DFT results

Crystal  Space group  System  Method  Lattice constant a [Å]  Lattice constant c [Å]  Mean distance from the doped site to its 3 nearest neighbours [Å]  Change in volume per atom [%]
PbO  I4/m, #87  Bi-for-Pb substitution, site fraction 1/12  r2SCAN+rVV10  10.06  3.455  2.117  -2.479